Q: What does DFT-r2SCAN give for Ti3Zn2Al4 (C2/m)?
A: The bulk modulus is 119 GPa.